Calculated properties

bare, unpassivated (110) RuAl, surface Ru atom (bonded to 6 Al and 4 Ru, and to O of the adsorbate; level with the adsorbate-free surface's top heavy atom; one of 2 alike) beside adsorbed atomic O, θ = 1.00 nm⁻² by r2SCAN ΔSCF on r2SCAN+rVV10 geometries (remark: its lab check passed, but had no case like this) => EB(Ru 3d5/2) − EB(substrate Ru 3d5/2) 0.38 eV, initial-state contribution to the substrate-referenced ruthenium 3d5/2 binding-energy shift 0.53 eV, final-state contribution to the Ru 3d5/2 core-level shift relative to the substrate peak -0.15 eV